DFT results

| Crystal | System | Functional | Remark | Energy above the bulk α polymorph (corundum, R-3c) plus free H2O at 0 K [meV per cation] | Energy of the crystal that it was cut from relative to the bulk α (corundum, R-3c) phase [meV per cation] |
|---|---|---|---|---|---|
| free-standing θ-Al2O3(001) slab (C2/m) with 6 cation layers | indices based on a 11.8 × 2.9 × 5.6 Å unit cell, 2×1 supercell, coverage of 3 H2O per 34 Å² on each side | PBEsol on r2SCAN+rVV10 geometries | not checked against measurements | -0.2 | 94.7 |